DFT results

SevenNet-l3i5 (machine-learned potential) predicts that Ta3ZrSi4Te4 [I4mm] (remark: doubtful: it includes the strain energy of another functional's geometry) has a formation energy of -0.5 eV per atom.
optB88-vdW gives CaRhGa3 [I4mm] (remark: doubtful: it includes the strain energy of another functional's geometry) a formation energy of -0.6 eV per atom.
SevenNet-0 (machine-learned potential) gives K2Li2TiSe4 [C222] a formation energy of -1.3 eV per atom.
r2SCAN gives Mo4W3Ta [Pmmm] a formation energy of -0.1 eV per atom.
LDA predicts that AgNi2Cr [P4/mmm] (remark: doubtful: it includes the strain energy of another functional's geometry) has a formation energy of 0.1 eV per atom.
HSE06 gives TaRe [Pm-3m] (remark: doubtful: it includes the strain energy of another functional's geometry) a formation energy of -0.6 eV per atom.
HSE06+D3(BJ) predicts that PtSnSSe3 [P3m1] has a formation energy of -0.5 eV per atom.
PET-OMat-S (machine-learned potential) gives RhCs2ClBr5 [I4mm] a formation energy of -1.2 eV per atom.
r2SCAN gives CdZnPt2Sr [I-4m2] a formation energy of -0.7 eV per atom.
r2SCAN gives NiMg5 [P4/mmm] a formation energy of 0.0 eV per atom.
optPBE-vdW gives Ba2PdCu [R3m] a formation energy of -0.4 eV per atom.
OFR2 gives scheelite-type YVO4 [I41/a] a formation energy of -3.1 eV per atom.
PET-MAD-S 1.6 (machine-learned potential) predicts that RhSrKF6 [P312] has a formation energy of -2.9 eV per atom.
HSE06 predicts that PtK2C2 [P-3m1] has a formation energy of -0.2 eV per atom.
r2SCAN gives Ga3As2Sb [P3m1] a formation energy of -0.3 eV per atom.
PBEsol gives In3P2N [P3m1] a formation energy of 0.0 eV per atom.
r2SCAN predicts that Bi3O4Br [P4/mmm] has a formation energy of -1.3 eV per atom.
r2SCAN predicts that Cd2GeSe4 [I-4] has a formation energy of -0.6 eV per atom.
LDA gives Sn2HgPb2S5 [R-3m] a formation energy of -0.5 eV per atom.
HSE06 predicts that ZnCu2I3Cl [Cm] has a formation energy of -0.7 eV per atom.
r²SCAN+SOC predicts that Sc4P3Se [Pm-3m] has a formation energy of -1.8 eV per atom.
HSE06 gives CuRb5O2Te [P4/mmm] a formation energy of -1.1 eV per atom.
PBEsol predicts that Ti2Nb2N3 [C2/m] has a formation energy of -1.5 eV per atom.
HSE06 gives Ge2SSe2Te [P3m1] (remark: doubtful: it includes the strain energy of another functional's geometry) a formation energy of 0.0 eV per atom.
r²SCAN+SOC predicts that Ti3C2V [P63/mmc] has a formation energy of -0.6 eV per atom.
PET-OMat-S (machine-learned potential) predicts that NiPtCo2Fe2 [P4/mmm] has a formation energy of 0.0 eV per atom.
PET-OMat-S (machine-learned potential) gives ZrRu2N3 [P4/mmm] a formation energy of -0.1 eV per atom.
r2SCAN gives Sn3WHf2 [R-3m] a formation energy of 0.2 eV per atom.
HSE06 gives PbBa2S3 [P-3m1] (remark: doubtful: it includes the strain energy of another functional's geometry) a formation energy of -1.7 eV per atom.
PBEsol predicts that CuMoTiHf [P4mm] has a formation energy of -0.1 eV per atom.
optB86b-vdW gives Al2CuNiRu2Ti2 [P-4m2] a formation energy of -0.6 eV per atom.
LAK predicts that Mg2Zn2Se3Te [Cm] (remark: doubtful: it includes the strain energy of another functional's geometry) has a formation energy of -1.0 eV per atom.